| Crystal | Space group | Theory | Formation energy [eV per atom] |
|---|---|---|---|
| PdNiP | P-62m, #189 | r²SCAN+rVV10 | -0.30 |
| AlNb2WC2 | P3m1, #156 | r2SCAN meta-GGA | -0.41 |